{"formula": "adsorbate-free W(110) against non-crystalline Si3N4 with 4.3 NH2 and 4.3 NH per square nanometre", "case": "initial uptake of TaCl5 after the inhibitor aniline (100 Pa; a layer with a one-molecule gap in each cell wherever it stays), at 10 Pa precursor", "xc": "transition-state theory on rev-vdW-DF2//r²SCAN+rVV10 (no better than guessing on published processes)", "remark": "this method missed its lab check on sticking probabilities; first steps on ideal surfaces, not a film's selectivity; one patch of a glass that a learned potential made; the slab has a lower form; this approach missed its lab check on selectivity; uptake on W(110) may be too high", "decadic logarithm of the uptake rate ratio r(W(110))/r(Si3N4) at 250 °C": 0.0, "decadic logarithm of the uptake rate ratio r(W(110))/r(Si3N4) at 400 °C": 0.0, "decadic logarithm of the uptake rate ratio r(W(110))/r(Si3N4) at 550 °C": 0.4}